[NiCl2(OH)(H2O)3]− in water, octahedral, triplet by ωB97M-V/SMD//B3LYP-D4 with no outer waters => smallest Wiberg bond order among the Ni–Cl bonds 0.25, max. WBI(Ni–Cl) 0.26, Ni–OH Wiberg bond index 0.26, WBI_min(Ni–OH2) 0.11, highest WBI among the Ni–H2O bonds 0.13